{"compound": "(10-10) hexagonal HfMo2N3 surface", "space_group": "P6322", "system": "4.3 Å thin film", "method": "HISS", "remark": "doubtful: it includes the strain energy of another functional's geometry", "surface energy γ [J/m2]": 2.7}
{"compound": "Sr2Ca6Ir", "space_group": "Fm-3m", "system": "(111) surface, 6.5 Å film", "method": "optB88-vdW", "remark": "doubtful", "WF [eV]": 1.7}
{"compound": "trigonal HfSTe", "space_group": "P3m1", "system": "sheet, 3L", "method": "HSE06+D3(BJ)", "VBM depth below vacuum [eV]": 4.9}
{"compound": "hexagonal Hf3Cu4Si2", "space_group": "P-62m", "system": "Ni_{Cu} center (12-fold site), substitution level 1/12", "method": "SevenNet-l3i5 (machine-learned potential)", "substitution energy [eV]": -0.5}
{"compound": "Nb12Ga6BC5", "space_group": "P-31m", "method": "r²SCAN", "E_f [eV per atom]": -0.6}
{"compound": "tetragonal VNi2Ga", "space_group": "I4/mmm", "system": "Nb_{V} center, substitution level 1/8", "method": "GGA-PBEsol", "a-axis length [Å]": 4.064, "c lattice constant [Å]": 5.750, "average of the 14 shortest interatomic distances from the doping site [Å]": 2.693, "relative change in mean atomic volume [%]": 1.340}
{"compound": "tetragonal CuMn4GaSe8", "space_group": "I-4m2", "method": "r2SCAN+rVV10", "near-Fermi-level density of states (DOS, window half-width ≈ 0.4 eV) [states/eV per atom]": 0.357, "spin polarization near the Fermi level [%]": 93.37, "maximum site-projected spin moment [μ_B]": 4.083}
{"compound": "rhombohedral BeZnSeTe", "space_group": "R3m", "system": "Bi_{Se} center, substitution level 1/7", "method": "B3PW91", "calculated largest spacing between adjacent energy levels near the Fermi level [eV]": 1.257, "total magnetic moment per cell [μ_B]": 1, "maximum site-projected spin moment [μ_B]": 0.243}
{"compound": "hexagonal Ni3In2", "space_group": "P63/mmc", "method": "r²SCAN", "a-axis length [Å]": 5.216, "c lattice constant [Å]": 12.80, "density [g/cm³]": 8.931, "mean nearest-neighbor separation [Å]": 2.579, "shortest interatomic distance [Å]": 2.549}
{"compound": "orthorhombic HfTi2N4", "space_group": "Cmcm", "method": "r²SCAN", "a-axis length [Å]": 2.963, "unit cell dimension b [Å]": 9.746, "c lattice constant [Å]": 9.970}
{"compound": "monoclinic La3IrPt", "space_group": "C2/m", "method": "r²SCAN", "near-Fermi-level density of states (DOS, window half-width ≈ 0.4 eV) [states/eV per atom]": 0.724}
{"compound": "orthorhombic SmCoGe", "space_group": "Pnma", "method": "MACE-MPA-0 (machine-learned potential)", "lowest Γ-point phonon frequency excluding acoustic modes (imaginary reported as negative) [cm^-1]": 87.64}